First-principles data

[a mean-field microkinetic model on r²SCAN+rVV10//rev-vdW-DF2 (worse than guessing on published processes)] thermal ALD of Ir on Ir(111) from Ir(EtCp)(CO)2, then H2O, doses: 10 Pa for 2 s then 100 Pa for 10 s, with 5 s purges (remark: this model missed its lab check; the precursor already loosens a ligand as it lands; the model has no sink for the precursor's carbon, so any that stays limits growth; self-limited growth, with solid C favoured): net growth per cycle of iridium at a deposition temperature of 300 °C = 0.23 atoms/nm²
[a mean-field microkinetic model on r²SCAN+rVV10//rev-vdW-DF2 (worse than guessing on published processes)] IrSi growth on Si-terminated IrSi(011) (unit cell with b < a < c) by thermal ALD with sequential pulses of Ir(acac)3 and SiH4, doses: 10 Pa for 2 s then 100 Pa for 10 s, with 5 s purges, acac: acetylacetonate (remark: this model missed its lab check; growth from the precursor alone may be false; the model has no sink for the precursor's carbon, so any that stays limits growth; no growth of IrSi, with solid SiO2 favoured; that may be false, as this functional puts deposition too far uphill): net growth per cycle of iridium at a deposition temperature of 100 °C = 0.00 atoms/nm², net growth per cycle of silicon at a deposition temperature of 100 °C = 0.00 atoms/nm², net growth per cycle of iridium at a deposition temperature of 200 °C = 0.00 atoms/nm², net growth per cycle of silicon at a deposition temperature of 200 °C = 0.00 atoms/nm², net growth per cycle of iridium at a deposition temperature of 300 °C = 0.068 atoms/nm², net growth per cycle of silicon at a deposition temperature of 300 °C = 0.11 atoms/nm²